Within r²SCAN, stannite CuZn2GaSe4 [I-42m] is found to have a lattice thermal conductivity in its best direction at 300 K by the Boltzmann equation in r2SCAN of 9.93 W/(m K) and a rise in the lattice thermal conductivity in r2SCAN at 300 K with one isotope of each element of 1.71 %.

Cd3BeS4 [I-42m] was studied in r²SCAN, where its lattice thermal conductivity in its best direction at 300 K by the Boltzmann equation in r2SCAN equals 6.66 W/(m K).

Within r²SCAN, Li2ZnSiTe4 [I-42m] is found to have a lattice thermal conductivity in its best direction at 300 K by the Boltzmann equation in r2SCAN of 6.95 W/(m K) and a rise in the lattice thermal conductivity in r2SCAN at 300 K with one isotope of each element of 3.8 %.

Within r²SCAN, OsAs$_4$ [C222$_1$] is found to have a lattice thermal conductivity in its best direction at 300 K by the Boltzmann equation in r2SCAN of 14.44 W/(m K).

Rb2PbO3 [Pnma] was studied in r²SCAN, where its lattice thermal conductivity in its best direction at 300 K by the Boltzmann equation in r2SCAN equals 1.65 W/(m K).

Within r²SCAN, AlInCu$_2$S$_4$ [I$\bar{4}$2m] (temperature: 300) is found to have a lattice thermal conductivity in its best direction at 300 K by the Boltzmann equation in r2SCAN of 7.20 W/(m K), a mean lattice thermal conductivity with one isotope of each element at 300 K by the Boltzmann equation in r2SCAN of 6.86 W/(m K), a share of the heat-carrying phonons' scattering that is by four-phonon collisions at 300 K by the Boltzmann equation in r2SCAN of 15.3 %, a free path beyond which half of the heat is carried at 300 K by the Boltzmann equation in r2SCAN of 216.4 nm, a lattice thermal conductivity along a at 300 K by the Boltzmann equation in r2SCAN of 7.20 W/(m K) and a lattice thermal conductivity along b at 300 K by the Boltzmann equation in r2SCAN of 7.20 W/(m K).

Within r²SCAN, ZrYO$_3$ [C2] is found to have a lattice thermal conductivity in its best direction at 300 K by the Boltzmann equation in r2SCAN of 2.79 W/(m K).

Within r²SCAN, AlGeO3 [P-31m] is found to have a lattice thermal conductivity in its best direction at 300 K by the Boltzmann equation in r2SCAN of 50.61 W/(m K).